Simulation summary

According to RPBE//rev-vdW-DF2, NbI2 on Si-terminated NbSi2(10-12) (remark: the same calculation in rev-vdW-DF2 missed its lab check; the surface itself rearranges) has a formation energy referenced to solid Nb and gas-phase HI and H2 of -2.78 eV.